Calculated properties

Cu2GeTe3 (Imm2); GGA-PBEsol; energy of formation -0.05 eV/atom; vs observed: Cu2GeTe3 (phase not stated): formation enthalpy = -92 kJ/mol (298 K, EMF)
AlSiS (R-3m); r2SCAN+rVV10; volume 21.4 Å³/atom
AlGa3In4Sb8 (P-4m2); sX-LDA; theoretical band gap 0.15 eV
Au6As2O6SeS (R3); GGA-PBEsol; hole mass (harmonic mean over directions) 0.879 m_e
CdCu4Ca (F-43m); r²SCAN; lowest optical phonon at the zone centre (negative if imaginary) 98.35 cm⁻¹
Al2YScN4 (P2/m); mBJ; theoretical band gap 1.57 eV
Sn4NiPd (P4/mmm), external pressure of 6 GPa; PET-OMat-S (machine-learned potential) (remark: without LO-TO splitting); top optical phonon 185 cm-1
Ga2ZnV (P4/mmm); GGA-PBEsol; energy of formation -0.12 eV/atom